Calculated properties

- orthorhombic Hf3GaN(110) surface (space group Cmcm), film thickness 12.7 Å: r²SCAN DOS near EF (about ±0.2 eV) 0.673 states/eV per atom